DFT results

When silver orthothioarsenite (Ag$_{3}$AsS$_{3}$) [C2/c] (uniaxial strain ∥ [001]: -3%, transverse dimensions constant) is calculated with r2SCAN, the mean distance to the nearest neighbour is 2.354 Å, the shortest distance from Ag to its first shell of neighbours is 2.447 Å and the longest distance from Ag to its first shell of neighbours is 2.572 Å.